- LaYSb2 (R-3m): r²SCAN+rVV10 Y–Sb nearest-neighbor distance 3.12 Å, La–Sb nearest-neighbor distance 3.24 Å
- tetragonal magnesium phosphide (P42/nmc): DFT-r2SCAN hole effective mass m_h* in the (001) plane 1.1 m₀, hole effective mass along c 1.5 m₀
- hexagonal MgInGe (P-62m): DFT-r2SCAN average Bader volume per Mg atom 7.1 Å^3, average Bader volume per In atom 25.6 Å^3, average Bader volume per Ge atom 32.3 Å^3
- hexagonal Sc6NiP2 (P-62m): DFT-r2SCAN μ_0M 0.32 T, spin polarization P at the Fermi energy 56 %
- orthorhombic SrPd2Sn4 (Pnma): DFT-r2SCAN Pd 4d electron count per atom (filled states) 9.3, Pd 4d-band center vs. E_F (occupied states) -3.54 eV, Sn 5s electron count per atom (filled states) 1.6, Sn 5s-band center vs. E_F (occupied states) -7.27 eV, Sn 5p electron count per atom (filled states) 2.7, Sn 5p-band center vs. E_F (occupied states) -3.14 eV
- YCoRhSi2 (I-4m2): DFT-r2SCAN average Bader volume per Y atom 14.4 Å^3, average Bader volume per Co atom 13.7 Å^3, average Bader volume per Rh atom 19.5 Å^3, average Bader volume per Si atom 14.7 Å^3
- orthorhombic Rb4AtBr3 (Cmmm): r²SCAN+rVV10 calculated direct band gap 3.92 eV, calculated fundamental gap including spin–orbit effects 3.27 eV, calculated minimum direct band gap with spin-orbit coupling 3.27 eV
- orthorhombic MgFeSnO4 (Imma), 119Sn Mössbauer effect: DFT-r2SCAN Sn Mössbauer isomer shift with respect to CaSnO3 or SnO2 0.31 mm/s, quadrupole splitting ΔE_Q of Sn 0.78 mm/s, main component V_zz of the EFG tensor at Sn -8.62 ×10²¹ V/m², asymmetry parameter η of the Sn EFG tensor 0.77